KLiTe (space group P4/nmm, no. 129)
functional: r²SCAN
percentage of the positive CTE contribution offset by negative-Grüneisen modes at 300 K (r2SCAN): 0.00 %